Computed values

* NbPSe (Immm): r2SCAN density of states within about 0.2 eV of the Fermi energy 0.421 states/eV per atom
* tungsten ruthenium oxide (WRuO$_4$) (Cmmm): RPBE density of states within about 0.2 eV of the Fermi energy 0.461 states/eV per atom
* FeB-type TiSi (Pnma), (100) surface, 12.9 Å film: PBE density of states within about 0.2 eV of the Fermi energy 0.528 states/eV per atom
* Co-Ni-Al compound CoNi$_2$Al$_2$ (Imm2), (010)-oriented surface, 3.5-Å-thick slab: PBE density of states within about 0.2 eV of the Fermi energy 1.159 states/eV per atom
* copper (Cu), (0001) film, approximately 8 Å thick, with Ru on the outermost Cu sites: PBEsol density of states within about 0.2 eV of the Fermi energy 1.376 states/eV per atom
* yttrium silver silicide (YAgSi) (P$\bar{6}$2m), (10$\bar{1}$0)-oriented surface, 12.0-Å-thick slab: PBE (remark: doubtful) density of states within about 0.2 eV of the Fermi energy 0.244 states/eV per atom
* titanium chromium nitride (TiCrN$_2$) (P4/mmm): PBEsol density of states within about 0.2 eV of the Fermi energy 0.394 states/eV per atom, Fermi velocity averaged over the Fermi surface 4.922 10⁵ m/s, spin polarization around the Fermi energy 3.06 %, maximum spin magnetic moment on a single atom 2.288 μB
* nickel monosilicide (NiSi), (100) film, ~8 Å thick: LDA density of states within about 0.2 eV of the Fermi energy 0.556 states/eV per atom
* ordered Ta$_{0.5}$Nb$_{0.5}$C(11$\bar{2}$0) slab (P$\bar{6}$m2), 6.0-Å-thick slab: PBEsol density of states within about 0.2 eV of the Fermi energy 0.445 states/eV per atom
* Ag3Pd (Pm-3m), (111) surface, 4.7 Å film: PBE (remark: doubtful) density of states within about 0.2 eV of the Fermi energy 0.413 states/eV per atom
* Nb-Mo compound NbMo, (100) film, approximately 8 Å thick, with W on the outermost Mo sites: PBEsol (remark: doubtful) density of states within about 0.2 eV of the Fermi energy 1.123 states/eV per atom
* niobium tungsten molybdenum silicide (NbW$_2$MoSi$_8$) (Cmmm), (010)-oriented surface, 4.0-Å-thick slab: r2SCAN density of states within about 0.2 eV of the Fermi energy 0.977 states/eV per atom
* Ta-Cu compound TaCu (P$\bar{6}$m2): PBE density of states within about 0.2 eV of the Fermi energy 0.636 states/eV per atom, Fermi velocity averaged over the Fermi surface 4.649 10⁵ m/s
* Au-Ag compound Au$_5$Ag (C2/m), (110)-oriented surface, 10.9-Å-thick slab: r2SCAN density of states within about 0.2 eV of the Fermi energy 0.281 states/eV per atom
* Ba3Al2Si2 (Immm), (010) surface, 10.2 Å film: r2SCAN density of states within about 0.2 eV of the Fermi energy 0.639 states/eV per atom
* W-Ni compound WNi (P4/mmm), (110)-oriented surface, 5.6-Å-thick slab: r2SCAN density of states within about 0.2 eV of the Fermi energy 1.019 states/eV per atom